Computed values

## InP (space group F-43m), Tl on In's site at the coherent twin boundary on (111), a rotation twin, charge 0
HSE06 on r2SCAN geometries (VASP) results
remark: not checked against measurements
E_seg at the site nearest the fault plane, negative for binding: -0.001 eV